Calculated properties

NaMoO3 (R-3c) was studied in DFT-PBEsol, where its density of states within about 0.4 eV of the Fermi energy equals 0.214 states/eV per atom. Experimentally, CuInS2 (I-42d) has an ionisation energy of 5.05 eV. Within DFT-PBEsol, the (110) facet of roquesite (CuInS<sub>2</sub>) (3.9 Å thin film) is found to have an E<sub>vac</sub> − E<sub>VBM</sub> of 5.42 eV. Within PBE+D3(BJ), monoclinic S1 Se1 Sn1 (No. 8) is found to have a lattice parameter along the a axis of 13.57 Å, a lattice parameter b of 3.753 Å, a length of lattice vector c of 8.741 Å, a calculated density of 5.290 g/cm3, a mean nearest-neighbour (NN) spacing of 2.622 Å and a conventional unit cell angle β of 103.6 degrees. Within PBE+rVV10L, tetragonal ordered In<sub>0.5</sub>Al<sub>0.5</sub>N(110) (No. 122) (10.0 Å thin film) (remark: doubtful: it includes the strain energy of another functional's geometry) is found to have a surface energy γ of 1.98 J/m².